Simulation summary

ordered In0.5Ga0.5As0.5P0.5 in Pmn21, no. 31; r2SCAN+D3(BJ) (remark: doubtful: it includes the strain energy of another functional's geometry); heat of formation -0.41 eV atom⁻¹
YPb2NbO6 in P4/mmm, no. 123; DFT-PBE (remark: doubtful: it includes the strain energy of another functional's geometry); heat of formation -2.13 eV atom⁻¹
SnHfMoSe6 in P3m1; DFT (LDA) (remark: doubtful: it includes the strain energy of another functional's geometry); heat of formation -0.63 eV atom⁻¹
BaSrHfZrO6 in F-43m; DFT-PBEsol (remark: doubtful: it includes the strain energy of another functional's geometry); heat of formation -3.43 eV atom⁻¹
In2AlP2As in P3m1; PW91 (remark: doubtful: it includes the strain energy of another functional's geometry); heat of formation -0.34 eV atom⁻¹
CuGaF4 in R-3m, no. 166; DFT-PBE; heat of formation -1.80 eV atom⁻¹
NiCu in Pm-3m, no. 221; DFT-PBE (remark: doubtful: it includes the strain energy of another functional's geometry); heat of formation 0.12 eV atom⁻¹
WReO6 in Fm-3m, no. 225; DFT-PBE (remark: doubtful: it includes the strain energy of another functional's geometry); heat of formation -1.90 eV atom⁻¹